| compound | symmetry | system | theory | remark | result |
|---|---|---|---|---|---|
| monoclinic tungstia | P2$_{1}$/c | O-site C, Wyckoff position 4e, coordinated by 2 W at 1.97 Å on average | r²SCAN with HSE06 band edges | a lower state may be missing; a further charge may be stable | highest stable charge state 6 e; lowest stable defect charge state 4 e |
| AlH2Cl adsorbed on Al/Rh-terminated RhAl(110) | - | - | rev-vdW-DF2 | this method missed its lab check | adsorption energy E$_{ads}$ (negative = bound) -3.14 eV; formation energy (reference species: Al(s), HCl(g), H$_{2}$(g)) -3.32 eV |
| amorphous InGaZnO4 | - | O atom (bonded to 3 In; 1.93 Å from the defect) at interstitial H (charge -1; as a hydroxyl; nearest metals Ga at 2.3 Å, In at 2.8 Å, In at 2.9 Å, In at 3.2 Å and In at 3.3 Å) | HSE06 on r²SCAN geometries | such values missed their lab check; a learned potential made the glass; it may ionize in a larger cell; metals trap two of the electrons, and in HSE06 such forms are almost never as stable as charge +1 | ¹⁷O quadrupolar coupling constant C_Q 4.27 MHz |
| brookite TiO2 with 2 Ga for Ti and 1 O vacancy in 16 formula units | - | lowest arrangement found, stress-free | HSE06 on r²SCAN+rVV10 geometries | the same calculation in r2SCAN+rVV10 missed its lab check; these methods wrongly put other TiO2 phases below rutile; the brookite cell's phonons weren't tested | E$_{rel}$ (rutile reference) -31.0 meV per formula unit |
| amorphous indium gallium zinc oxide with an atomic ratio of In:Ga:Zn = 5:1:3 | - | O atom (bonded to 2 In and 1 Ga; 2.62 Å from the defect) at an O vacancy (charge +2; the missing O was bonded to 3 In and 1 Ga; nearest metals In at 2.3 Å, In at 2.3 Å, Ga at 2.5 Å, In at 2.6 Å and In at 3.4 Å) | LAK on r²SCAN geometries | such values missed their lab check; a learned potential made the glass; the sign means little, as η is near 1 | ¹⁷O quadrupolar coupling constant C_Q -4.16 MHz |
| gaseous Ir(EtCp)(C2H4)⁻ | - | doublet, anion of: (ethylcyclopentadienyl)(ethylene)iridium | ωB97X-D3(BJ) | - | charge on the Ir atom from Hirshfeld population analysis (HPA) -0.01 e; EtCp ligand charge (Hirshfeld) -0.52 e; q$_{Hirshfeld}$(C2H4) -0.47 e; Hirshfeld atomic spin population of iridium 0.74; Hirshfeld spin population on the ethylcyclopentadienyl ligand 0.18; Hirshfeld spin population on the ethylene ligand 0.07 |
| surface reaction MoBr$_{4}$_ads → MoBr$_{3}$_ads + Br_ads on Mo(110) with 8.0 × 10¹⁴ cm⁻² of preadsorbed N | - | periodic surface cell of 1.12 square nanometres | rev-vdW-DF2 | this method missed its lab check on clean surfaces' barriers; an adsorbed state may be short-lived; the saddle has no imaginary mode on a rigid slab; the layer rearranges into a higher form than its reference, and a lower one may exist | activation barrier for the back reaction starting from separately adsorbed products 0.73 eV |
| pristine W(110) | - | reaction Hf(MeCp)2Me(OMe) → Hf(MeCp)2(OMe)* + Me* (Hf(MeCp)2Me(OMe) = methoxo(methyl)bis(methylcyclopentadienyl)hafnium), 1.13 nm² periodic slab model | rev-vdW-DF2//r²SCAN+rVV10 | not checked against measurements | ΔE$_{rxn}$ (separated reactants → adsorbed products, surface annealed) -3.72 eV |